DFT results

r2SCAN+rVV10 run on freestanding (110)-oriented film of GeO₂ in the α-PbO₂ structure (Pbcn, 4 cation layers thick), Miller indices referred to a 4.3 × 5.3 × 4.8 Å cell, clean surface (remark: this method missed its lab check) finished: change from the bulk in the spacing between cation layers 1 and 2 (counted from the surface, mean of both faces) = -0.7 %, change from the bulk in the spacing between cation layers 2 and 3 (counted from the surface, mean of both faces) = -0.5 %
r2SCAN meta-GGA run on a-InGaZnO₄ (cooling rate 270 K/ps), Ga atom (bonded to 3 O and 1 H; to 4 O without the defect; 1.73 Å from the defect) at an O vacancy holding one H (charge -1; as H on metal; the missing O was bonded to 1 In and 2 Ga; nearest metals Ga at 1.7 Å, Ga at 1.8 Å, In at 2.5 Å, Ga at 3.4 Å and Zn at 3.4 Å) (remark: not checked against measurements; a learned potential made the glass; metals trap two of the electrons, and in HSE06 such forms are almost never as stable as charge +1; includes a lasting rearrangement of the glass; without the cell's charged background, about 0.2 eV higher per unit of positive charge; with the core hole its sign may differ) finished: initial-state Ga 1s binding-energy shift (relative to its element's mean in the defect-free film) = 0.21 eV, initial-state Ga 1s binding-energy shift (relative to the same atom without the defect) = -0.07 eV
LC-ωPBE-D3(BJ)/SMD//B3LYP-D4 run on reaction in which aqueous H₂O₂ oxidizes the silicon–silicon bond of the SiH₂(OH)-Si(SiH₃)(GeH₃)₂ cluster model for SiGe, multistep oxidation in 1 M etchant with 3 extra explicit solvent waters (remark: this method missed its lab check; in ωB97M-V/SMD it lies below a neighboring minimum, so is no barrier from that side) finished: Gibbs energy of the first transition state relative to the separated reactants (Si-O forms and 2 H transfers, 25 °C) = 75.1 kJ/mol, Gibbs energy of the second transition state relative to the separated reactants (2 H transfers, 25 °C) = 74.2 kJ/mol
one-shot HSE06 on r2SCAN+rVV10 orbitals and geometries run on free-standing (010) slab of nonpolar orthorhombic (Pbcn) ZrO₂ with 5 cation layers, Miller indices referred to a 5.0 × 5.6 × 5.2 Å cell, clean surface (remark: not checked against measurements; the Pbcn crystal isn't quite a minimum; it may have no barrier to the lower form; only metastable) finished: surface energy (mean of both faces) = 2.43 J/m², energy relative to the bulk monoclinic (P21/c) phase = 900.0 meV per cation
PBEsol on HSE06 geometries run on β-silicon nitride (space group P6₃/m), Sb_N defect, charge -1, spin 1/2, on the N site with 3 Si at a mean 1.74 Å, about Cs symmetry, nucleus: Si with 3 N at 1.76 to 1.83 Å and 1 Sb at 2.36 Å, with the most spin (remark: this charge is never the stable one) finished: net spin on the atom (in its Voronoi cell) = 0.310 electrons
r2SCAN meta-GGA run on interstitial Na atom in low-density a-SiO₂, charge state +1, averaged over cells (remark: not checked against measurements; the glass is a bond-switching model) finished: barrier to migrate 10 Å from its lowest site = 0.44 eV
transition-state theory with Eckart tunneling on ωB97M-V//ωB97X-D3(BJ) run on gas-phase reaction MoOCl4 + HOSiH2OSiH2OH → MoO(OSiH2OSiH2OH)Cl3 + HCl, second reactant: a molecular model of a pair of neighbouring silanols; surface modeled: silica (remark: not checked against measurements; a proton relay through the neighboring OH wasn't searched, and can be far lower) finished: log10 of the reaction probability per collision (100 °C, high-pressure limit) = -7.1, log10 of the reaction probability per collision (200 °C, high-pressure limit) = -7.0, log10 of the reaction probability per collision (300 °C, high-pressure limit) = -6.9, log10 of the reaction probability per collision (400 °C, high-pressure limit) = -6.9
ωB97M-V/C-PCM//B3LYP-D4 run on aqueous Ti(OH)₂F-OTi(OH)₃ + F⁻ reaction (Ti–O cleavage, TiO₂ cluster model), 3 additional explicit waters, etchant concentration 1 mol/L, via initial coordination of the entering group to the metal (remark: this method missed its lab check; the metal has fewer neighbors than in many solids, so may react far more easily than its film; the metal may hold too few waters; ωB97M-V's barriers on metals are below measured ones; forms with a further bridge, which can be much lower, were left out) finished: Gibbs energy barrier at 25 °C (largest rise from the reactants or any minimum reached first) = 47.8 kJ/mol, log10 of the Eyring rate per bond in s⁻¹ (25 °C, 1 mol/L of etchant) = 4.4
DFT (PBEsol) run on single Ti adatom on 1L-WS₂, without surface reaction (remark: the same calculation in r2SCAN+rVV10 missed its lab check) finished: binding energy against the free atom (positive if bound) = 2.51 eV
CCSD(T) with measured sublimation enthalpies run on reaction Ir(C2H4)2Cp(g) + 49/2 H2O2(g) → Ir(s) + 9 CO2(g) + 31 H2O(g) finished: reaction enthalpy at 298 K = -82.39 eV
HSE06 hybrid DFT run on Si3N4 on Si(001), Si atom (bonded to 4 Si at 2.36 to 2.51 Å; 4.2 Å from the defect's centre; 8.1 Å into the Si from the interface) at interstitial H (charge -1; 8.1 Å into the Si from the interface) in a stack (remark: one small model of the interface) finished: intrinsic-atomic-orbital (IAO) charge of Si (ground state) = -0.12 e
PBE0-D3(BJ)//ωB97X-D3(BJ) run on homogeneous gas-phase silylation step SiH₃N(CH₃)₂ + SiH₂Cl₂ → CH₃N(CH₃)SiH₂SiHCl₂ + H₂ (remark: not checked against measurements) finished: reaction enthalpy at 298 K = -0.1 kJ/mol
HSE06 hybrid DFT run on Zn2SnO4 (space group P4122), Si on Zn's site, on the 4c site with 4 O neighbours at a mean 1.99 Å (remark: a further charge may be stable) finished: highest stable charge = 2 e, lowest stable charge = 0.00 e
transition-state theory with Eckart tunneling on PW6B95-D3(BJ)//ωB97X-D3(BJ) run on oxidative addition reaction RhCl(CO)₂ + NH₃ → RhH(NH₂)Cl(CO)₂ in the gas phase (remark: the same calculation in ωB97M-V missed its lab check on rates; may be far slower at low pressure; the pair may be trapped as a complex) finished: log10 of the rate constant in cm³ molecule⁻¹ s⁻¹ (100 °C, high-pressure limit) = -22.8, log10 of the rate constant in cm³ molecule⁻¹ s⁻¹ (200 °C, high-pressure limit) = -20.9, log10 of the rate constant in cm³ molecule⁻¹ s⁻¹ (300 °C, high-pressure limit) = -19.6, log10 of the rate constant in cm³ molecule⁻¹ s⁻¹ (400 °C, high-pressure limit) = -18.6
r2SCAN molecular dynamics run on graphite(0001), one impact of a neutral 5 eV Ar atom, incident at 60° from the normal, on a line that passes 1.38 Å from C at the top and 1.31 Å from C at the top, slab at 0 K, depths below the host's highest atom, negative above it (remark: one trajectory, not a mean) finished: depth of the projectile (at 88.4 fs) = -2.38 Å, depth of the projectile (at 119.6 fs) = -2.82 Å, depth of the projectile (at 135.2 fs) = -3.07 Å, depth of the projectile (at 150.7 fs) = -3.33 Å, depth of the projectile (at 181.9 fs) = -3.86 Å
optB88-vdW//r2SCAN+rVV10 run on clean W(110), reaction Ru(dmpd)2 → C14H21Ru* + H* (by C-H scission; Ru(dmpd)2 = bis(2,4-dimethylpentadienyl)ruthenium), 1.13 nm² supercell (remark: r2SCAN+rVV10 missed its lab check on barriers; crowded by its periodic images) finished: transition-state energy (relative to the separated reactants) = -3.65 eV
LAK on r2SCAN geometries run on 3C-SiC (F-43m) with Bi on 6.25% of the Si sites (3.0×10²¹ cm⁻³), periodic array of neutral dopants, at the undoped r2SCAN lattice, no spin-orbit coupling (remark: not checked against measurements) finished: Fermi level above the conduction band edge (undoped host with as many electrons in jellium) = 0.952 eV
r2SCAN + harmonic transition-state theory run on TiN (space group Fm-3m), S migration by the interstitial mechanism, at rest S takes a site of N and pushes that atom out, under 1 bar of S2, as if the solution stayed dilute and no compound formed (remark: not checked against measurements; the small cell strains the interstitial, raising its energy; the small cell strains the saddle, raising its energy) finished: log10 of the permeability in atoms/(m s) (100 °C) = -113.6, log10 of the permeability in atoms/(m s) (400 °C) = -55.1, log10 of the permeability in atoms/(m s) (800 °C) = -27.9
r2SCAN+rVV10 run on clean (001) surface of C54-type TiSi₂, HfCl4 adsorbed on a full inhibitor layer of aniline (bound by aniline → C6H6N* + H*; 4.5 per nm²), 1.57 nm² supercell (remark: not checked against measurements; the slab has a lower form) finished: molecular adsorption energy (negative if bound) = -0.43 eV
r2SCAN meta-GGA run on low quartz (silica), B_Si–P_Si center, q = 0, point group C1 finished: mean distance from B to 3 O neighbours (for the defect's B) = 1.375 Å, bond length P-O (the shortest at the defect) = 1.461 Å, net spin moment = 0 μB
r2SCAN meta-GGA run on m-phase ZrO₂ (P21/c), Ge dopant at 3.12% of cation sites, non-charge-compensated O vacancies at 1.56% of O sites, fully relaxed, single Zr₃₁GeO₆₃ SQS (remark: not checked against measurements) finished: mean static permittivity (at fixed strain) = 20.0, mean optical permittivity = 4.89, lowest principal static permittivity (at fixed strain) = 16.8, middle principal static permittivity (at fixed strain) = 20.9, highest principal static permittivity (at fixed strain) = 22.3
HSE06-D3(BJ)//r2SCAN+rVV10 run on H-covered Si(001)-2×1, reaction SiH4(g) + H* → SiH3* + H2(g) (exchange with a surface group; the two bonds swap partners) at a surface Ge atom next to Ge, 2.36 nm² surface cell (remark: not checked against measurements) finished: activation barrier (from the adsorbed state) = 2.34 eV, transition-state energy (relative to the separated reactants) = 2.04 eV, reverse barrier (from the adsorbed products) = 2.47 eV, overall barrier (largest rise from any state to a later one, desorption included) = 2.34 eV
PBE0-D3(BJ)//ωB97X-D3(BJ) run on the gas-phase dissociative ionization e⁻ + PhCHO → Ph⁺ + HCO + 2 e⁻, parent molecule: benzaldehyde finished: thermochemical threshold energy at 0 K = 12.43 eV
LDA + Kubo-Greenwood on PBEsol geometries run on amorphous-phase Cu₂₀Si₈₀, simulated melt quench, clamped nuclei (remark: the same calculation in r2SCAN missed its lab check on glasses; the cells have too few levels near the Fermi level for a sure extrapolation; the true value may be far higher, owing to localization; such Si-rich glasses come out far too low; not fully relaxed; a learned potential made the glass) finished: residual resistivity = 483 μΩ cm